DFT results

- 2H-MoTe2 [P6_3/mmc, No. 194], La dopant on a Mo site (La(Mo)), at the chemical-potential limit giving the lowest formation energy, Δμ(La) = -4.19 eV, Δμ(Mo) = -0.2 eV (elemental references): r2SCAN+rVV10 with HSE06 band edges (remark: not checked against measurements) defect formation energy ΔHD,q (q = 0, EF = EV) 3.82 eV, defect formation energy ΔHD,q (q = -1, EF = EV) 4.33 eV, defect formation energy ΔHD,q (q = -2, EF = EV) 5.11 eV, defect formation energy ΔHD,q (q = -3, EF = EV) 6.15 eV, defect formation energy at mid-gap 3.73 eV